DFT results

Q: What does HSE06 give for PbTiO3 (Amm2)?
A: The energy of formation is -2.4 eV per atom.
In the lab, PbTiO3 (distorted CaTiO3 type, P4mm) shows a formation enthalpy of -2.485 eV/atom (298 K).

Task: estimate the r2SCAN+rVV10 result for Ba2Sn2Se3S (Pm).
Answer: energy of formation -1.5 eV per atom

Task: estimate the r²SCAN result for CaGd2Al2O7 (I4/mmm).
Answer: energy of formation -3.5 eV per atom

Q: What does r2SCAN+rVV10 give for NdOBr (neodymium oxybromide) (P4/nmm, no. 129)?
A: The energy of formation is -3.2 eV per atom.